DFT results

compound	space group	system	method	remark	result
2-atom Co nucleus on a Ti(0001) substrate	-	best structure from the search, no reaction with the substrate	RPBE	the same calculation in r2SCAN+rVV10 missed its lab check; the slab's magnetism may be an artefact; its magnetic state differs between methods	average adatom–adatom binding energy per atom of the cluster, isolated-adatom reference (positive = attractive) 0.01 eV; detachment energy of one atom to an isolated adatom 0.02 eV; formation energy per atom relative to the bulk metal 0.02 eV; average energy per atom needed to remove all atoms of the cluster from the surface to vacuum as free atoms 4.34 eV
fluorosilicate glass (SiOF) with 7% F (modelled as Si36F8O68)	-	reaction Si-O + NH3 → Si-NH2 + H-O of one molecule with one Si-O bond, at one 1.63 Å bond picked for a low transition state and for a low product, with the attacked Si bonded to 4 O, and the leaving O to 2 Si at an angle of 123° to the bond	r2SCAN+rVV10	the glass is a bond-switching model	ΔZPE‡ relative to the separated gas molecule and glass host 0.08 eV; zero-point vibrational energy correction to the reaction energy (isolated molecule and bare glass as reactants) 0.09 eV
layer of atomic H on the Pt(111) surface	-	θ_H = 14.8 atoms/nm²	r2SCAN+rVV10 on rescaled rev-vdW-DF2 geometries	the same calculation in rev-vdW-DF2 missed its lab check on pure metals	mean adsorption energy per H atom (H taken from gaseous ½ H2, negative if exothermic) -0.49 eV
SrCd2	#74	crystal structure from r²SCAN, cell edges a, b, c in order of increasing length	r2SCAN + Boltzmann transport with a constant mean free path	not checked against measurements	transverse orbital magnetoresistance ratio averaged over three axes for field times mean free path of 100 T nm 3.3 %; transverse orbital magnetoresistance ratio averaged over three axes for field times mean free path of 1000 T nm 74 %; orbital LMR at B × MFP = 100 T nm (mean of three axes) 1.8 %; orbital LMR at B × MFP = 1000 T nm (mean of three axes) 28 %
dissociation step *Mo(CO)5 → *Mo(CO)4 + *CO on the (321) facet of Mo	-	-	harmonic transition-state theory on r2SCAN+rVV10//rev-vdW-DF2	the same calculation in rev-vdW-DF2 missed its lab check on barriers; the barrier may be too low, as DFT didn't follow the whole path	200 °C forward rate constant, log10(k/s⁻¹) 11.9; 300 °C forward rate constant, log10(k/s⁻¹) 12.1; 400 °C forward rate constant, log10(k/s⁻¹) 12.2; log10(k_rev/s⁻¹) at 300 °C, per site at unit coverages 0.3
e + WFCl4 → F + WCl4+ + 2e (dissociative ionization, gas phase)	-	-	ωB97M-V//ωB97X-D3(BJ)	not checked against measurements	thermochemical onset at 0 K 12.49 eV
gaseous SiH(OH)3⁺	-	doublet, cation of: trihydroxysilane	ωB97X-D3(BJ)	-	E_ZPE 1.264 eV; min. harmonic vib. freq. 277 cm-1; highest harmonic frequency ω_max 3860 cm-1
Ta(HBr)NBr3* → TaNBr3* + HBr* on the N-terminated ε-TaN(10-11) surface	-	-	RPBE//rev-vdW-DF2	this method puts whole depositions too far uphill	ΔE_rxn (species adsorbed separately) -1.11 eV
non-crystalline In–Ga–Zn oxide with [In]:[Ga]:[Zn] = 2:1:2	-	Zn atom (neighbours O at 1.94, 2.04, 2.07, 2.11 and 2.24 Å; nearest metal Zn at 2.78 Å), pristine, quenched model 3	LAK ΔSCF on r2SCAN geometries	not checked against measurements; a learned potential made the glass	Zn 2p XPS binding energy shift vs. the mean over Zn atoms in the defect-free film -0.09 eV
gaseous SiH(NH2)3	-	name: triaminosilane	binary-encounter-Bethe (BEB) theory on Hartree-Fock orbitals with an ωB97M-V threshold	not checked against measurements	σ_max (total electron-impact ionization) 10.9 Å²; electron energy at the peak of the ionisation cross section 76 eV
an isolated pair of neutral Be and Ne atoms	-	lowest electronic state found, relative to the separate atoms	scalar-relativistic PBE0	not checked against measurements	interaction energy at a separation of 1.2 Å 3.788 eV; interaction energy at a separation of 1.3 Å 2.680 eV; interaction energy at a separation of 1.4 Å 2.020 eV; interaction energy at a separation of 1.5 Å 1.597 eV; interaction energy at a separation of 1.6 Å 1.300 eV; interaction energy at a separation of 1.8 Å 0.880 eV
a-SiO2 (4.1 OH/nm²)	-	reaction O-H* + Ru(EtCp)2 → O-Ru(EtCp)* + EtCpH (Ru(EtCp)2 = bis(ethylcyclopentadienyl)ruthenium) at a full inhibitor layer of methanesulfonic acid (bound by MeSO3H + OH* → CH3SO3* + H2O; 3.4 per nm²), lateral cell area: 1.45 nm²	ωB97M-V//r2SCAN+rVV10	not checked against measurements; a spectator ligand has slipped on or left its metal; one patch of a glass that a learned potential made; the slab has a lower form	ETS relative to the separated reactants 3.30 eV; activation energy Ea referenced to the adsorbed state 4.17 eV; reaction energy to the adsorbed products, relative to the separated reactants 3.14 eV
amorphous In-Zn mixed oxide with a molar In-to-Zn ratio of 1:3	-	O atom (bonded to 1 In and 3 Zn; 3.78 Å from the defect) at interstitial H (charge +1; as a hydroxyl; nearest metals Zn at 2.5 Å, Zn at 2.5 Å, Zn at 2.6 Å, Zn at 2.6 Å and Zn at 2.6 Å)	DFT-r2SCAN	such values missed their lab check; a learned potential made the glass; includes a lasting rearrangement of the glass	¹⁷O quadrupole coupling constant (C_Q) -2.47 MHz; η (EFG) 0.72
appearance of I⁺ from gaseous CrI2 under electron impact (co-products: CrI + 2 e⁻)	-	-	r2SCAN-D4//ωB97X-D3(BJ)	not checked against measurements; includes a large, rough spin-orbit shift	thermochemical onset at 0 K 12.92 eV
NMe3 adsorbed on bare TiN(100)	-	coverage 0.86 × 10¹⁴ cm⁻², molecular state	rev-vdW-DF2	the same calculation in r2SCAN+rVV10 missed its lab check	E_slab+ads − E_slab − E_ads,free -0.97 eV
CuAu-type In0.5Ga0.5As	-	arsenic self-interstitial, ordered alloy, ground-state structure in each charge state	DD-r2SCAN	not checked against measurements	relaxation volume in charge state +1 with the Fermi level at the valence band maximum 31.7 Å^3; relaxation volume at charge +1, Fermi level at the bottom of the conduction band 47.6 Å^3; ∂E^f/∂ε_biax, (001) plane, tensile ε > 0, q = +1, EF = VBM -258 meV/%; lower limit over orientations of the formation energy vs. tensile strain slope, [100] uniaxial stress in the tetragonal setting, charge +1, Fermi energy at the valence band edge -142 meV/%; max. dE_f/dε over orientations (uniaxial stress ∥ [100], tetragonal cell, tensile ε > 0, q = +1, EF = E_VBM) -111 meV/%
gaseous GeCl3(OCH2CF3)	-	name: trichloro(2,2,2-trifluoroethoxy)germane	ωB97X-D3(BJ)	-	maximum Cl-Ge-O angle 111 deg
Ga2O3 in the amorphous phase	-	O atom (bonded to 3 Ga; 2.92 Å from the defect) at interstitial H (charge -1; as a hydroxyl; nearest metals Ga at 2.5 Å, Ga at 2.5 Å, Ga at 2.6 Å, Ga at 2.7 Å and Ga at 2.7 Å)	DFT-r2SCAN	such values missed their lab check; a learned potential made the glass; metals trap two of the electrons, and in HSE06 such forms are almost never as stable as charge +1; includes a lasting rearrangement of the glass	¹⁷O quadrupole coupling constant (C_Q) 5.60 MHz; η (EFG) 0.21
Si(NH2)3-NHSiH3 + H3O⁺ acid hydrolysis reaction in water (Si–N cleavage, silicon nitride cluster model)	-	3 additional explicit H₂O, etchant at 1 mol L⁻¹, associative reaction path	ωB97M-V/SMD//B3LYP-D4	this method missed its lab check	Gibbs energy of the seventh transition state relative to the separated reactants (Si-N breaks, 25 °C) -52.8 kJ/mol; ΔG(separated reactants → product complex) at 25 °C -111.2 kJ/mol
perovskite BaTiO3 supercell of 8 formula units with 2 Ti replaced by Ta and 1 Ba removed	-	lowest-energy arrangement identified, zero stress, space group Cm (No. 8)	r2SCAN+rVV10	not checked against measurements	largest O displacement magnitude u_max from ideal positions 0.08 Å
surface decomposition of CH3F* to CH3* + F* on the Si termination of TaSi2(10-12)	-	-	harmonic transition-state theory on rev-vdW-DF2	this method missed its lab check on barriers	200 °C forward rate constant, log10(k/s⁻¹) 4.9; 300 °C forward rate constant, log10(k/s⁻¹) 6.1; 400 °C forward rate constant, log10(k/s⁻¹) 7.1; log10(k_rev/s⁻¹) at 300 °C, per site at unit coverages -10.2; reactive sticking coefficient at 300 °C (log10) -6.1
interstitial H in the subsurface of Si-terminated CoSi2(111)	-	most favorable subsurface site in the 2.58–5.16 Å depth range for the most weakly adsorbed atom at a coverage of 10.1 H atoms per nm² (5 per supercell), the rest left on the surface	rev-vdW-DF2	-	maximal host-lattice displacement u_max produced jointly by all H atoms in the cell 0.27 Å; energy cost of the host-lattice distortion caused by all H atoms in the cell together 0.77 eV
single Pt adatom on H-terminated Si(111) (one H per surface Si atom)	-	-	transition-state theory on r2SCAN+rVV10	this method missed its lab check on barriers; it lies within the top layers, so is no ordinary adatom	hopping rate per path in the easiest direction at 25 °C 0.0037 s⁻¹; hopping rate per path in the easiest direction at 100 °C 3.2 s⁻¹; hopping rate per path in the easiest direction at 250 °C 7300 s⁻¹; hopping rate per path in the easiest direction at 400 °C 530000 s⁻¹
the aqueous equilibrium [Hf(OH)2(H2O)6]²⁺ + C4H6O6 ⇌ [Hf(C4H4O6)(H2O)6]²⁺ + 2 H2O	-	ligand, in any protonation state: L-tartrate	PBE0-D3(BJ)/SMD//B3LYP-D4 with no outer waters	not checked against measurements, and ωB97M-V/SMD's mean absolute error on binding constants is 8.1 log units	log_10 K (25 °C) 8.1
F-terminated m-HfO2(-111) (18.3 F nm⁻²)	-	top Hf atom (originally bonded to already come out onto the surface, 6.3 Å from its site, and has 6 F) carrying 1 dmae (the surface has 1 F fewer; dmae = 2-dimethylaminoethoxide), for a reconstructed variant of the surface, lateral cell area 1.31 nm²	r2SCAN+rVV10	the surface has many rebuilt forms, and lower ones may exist; the surface is metastable, as it has a lower form	Hf Bader charge 2.77 e; total Bader charge on the ligands -0.48 e; outward relaxation of the Hf atom -1.17 Å; d_min(Hf–surface) 2.08 Å; number of remaining Hf–surface bonds 3
β-Si3N4	#176	boron on the silicon site neighboring hydrogen in an interstitial position, charge -1, spin 1/2, about C1 symmetry, nucleus: Si with 4 N at 1.73 to 1.76 Å, 2.63 Å from the atom with the most spin	DD-PBE0 on HSE06 geometries	this charge is never the stable one; the isotropic part lacks core polarization	isotropic ²⁹Si hyperfine parameter A_iso -2.67 MHz; anisotropic HF interaction constant b for ²⁹Si (defined by A∥ = a + 2b) -0.41 MHz
e + POBr3 → O + PBr3+ + 2e (dissociative ionization, gas phase)	-	-	CCSD(T)//ωB97X-D3(BJ)	not checked against measurements	thermochemical onset at 0 K 14.45 eV
NBN(a) → BN(a) + N(a) on the Ru(0001) facet	-	-	rev-vdW-DF2	not checked against measurements	ΔE_rxn (species adsorbed separately) -0.39 eV
AlN	-	strontium on the aluminum site	DFT-r2SCAN	-	net atomic charge of Sr from Bader analysis, defect charge state -1 1.38 e
additional lithium atom in an amorphous SiBCN matrix containing 8% hydrogen	-	EF = Eg/2 above the VBM	HSE06 on r2SCAN geometries	not checked against measurements; the glass is a bond-switching model; the guest binds to a flaw of the glass in some cells	stable charge state q 1 e
Ru2B3	#194	-	TASK	not checked against measurements	ρ₀λ product along a (constant mean free path approximation) 13.0 ×10⁻¹⁶ Ω m²; c-axis ρ₀λ figure of merit in the constant-mean-free-path approximation 19.4 ×10⁻¹⁶ Ω m²; direction-averaged ρ₀λ product (constant mean free path approximation) 14.6 ×10⁻¹⁶ Ω m²
CoCl2 surface with (10-14) orientation	-	reaction Co(CO)* + CO(g) → Co(CO)2* at a top Co atom (originally bonded to 5 Cl), lateral cell area of 1.49 nm²	RPBE//r2SCAN+rVV10	not checked against measurements; another spin state is close in energy	reaction energy of the ligand's uptake -0.66 eV